Within DFT-r2SCAN, zirconium tungsten silicide (Zr2WSi2) [P4/mbm] is found to have an electronic density of states near the Fermi level (within about 0.4 eV) of 0.344 states/eV per atom, a second-order elastic constant C13 of 114.2 GPa, a second-order elastic constant C33 of 260.1 GPa, a second-order elastic constant C44 of 144.5 GPa, a polycrystalline Poisson's ratio ν (Hill average) of 0.235 and a longitudinal sound speed in the polycrystalline material of 6.381 km/s. A (0001)-oriented surface of NiSn3 intermetallic [P6_3/m] (5.9 Å thick film) was studied in TM (remark: doubtful: it includes the strain energy of another functional's geometry), where its surface formation energy equals 0.71 J m⁻². Within mBEEF, the Bi_Sb defect in ordered In0.8Ga0.2P0.6Sb0.4 [F222] (sublattice concentration 1/6) (remark: doubtful: it includes the strain energy of another functional's geometry) is found to have a ΔE_sub of 0.44 eV. The Ta_Ru (q = 0) defect in TaRu2Pt intermetallic [P4/mmm] (relative to the pure elements, supercell of 32 atoms) was studied in DFT-r2SCAN, where its E_form equals 0.15 eV.